Calculated properties

| compound | symmetry | functional | lowest optical phonon at the zone centre (negative if imaginary) [cm⁻¹] |
|---|---|---|---|
| Al₄CuNi₃ | P4/mmm | HSE | 109.5 |